First-principles data

HgCu2SiSe4 (No. 121), (001) slab, outermost layer a half layer of Cu, subsurface 2 Se by r2SCAN -> direction-averaged surface stress (tensile positive) 0.2 N/m
NASICON-type CuTi2P3O12, (01-12) slab, outermost layer a half layer of Cu, subsurface O by r2SCAN -> direction-averaged surface stress (tensile positive) 0.7 N/m
Bi2Sc3Te (No. 12), (131) slab, outermost layer Bi2Sc3Te, subsurface Bi2Sc3Te by r2SCAN+rVV10 -> direction-averaged surface stress (tensile positive) 1.5 N/m
Na6CoS4 (P63mc), (11-20) surface, ending in Na (out of NaS) over S (out of NaS), Na, Na2CoS2, Na, NaS, NaS and Na by r2SCAN -> direction-averaged surface stress (tensile positive) -0.1 N/m
TiScN2 (No. 166), (10-11) slab, outermost layer a half layer of Sc, subsurface N by r2SCAN -> direction-averaged surface stress (tensile positive) 0.7 N/m
PdNF (P-1), (100) surface, ending in F over Pd by r2SCAN+rVV10 -> direction-averaged surface stress (tensile positive) 0.2 N/m
MoN (No. 62), (101) slab, outermost layer N, subsurface 2 Mo by r2SCAN -> direction-averaged surface stress (tensile positive) 2.4 N/m
ReLa2LiO6 (No. 14), (010) slab, outermost layer O, subsurface O by r2SCAN -> direction-averaged surface stress (tensile positive) -0.5 N/m
B2 RuGa (Pm-3m), (100) surface, ending in half a plane of Ga over Ru by r2SCAN -> direction-averaged surface stress (tensile positive) 0.3 N/m
Au5Ca (No. 216), (110) slab, outermost layer a half layer of Au, subsurface CaAu3 by r2SCAN -> direction-averaged surface stress (tensile positive) 1.7 N/m
Zn2PdCa2 (No. 71), (011) slab, outermost layer Ca, subsurface Zn by r2SCAN -> direction-averaged surface stress (tensile positive) 1.5 N/m
Co5Ni4 (I4/mmm), (301) surface, ending in Co5Ni4 over Co5Ni4 by r2SCAN -> direction-averaged surface stress (tensile positive) 2.2 N/m